formula & symmetry & theory & remark & highest Γ-point phonon frequency [1/cm] \\
\hline
ordered Sr0.5Ca0.5HfO3 & Amm2 & SevenNet-0 (machine-learned potential) & without LO-TO splitting & 696 \\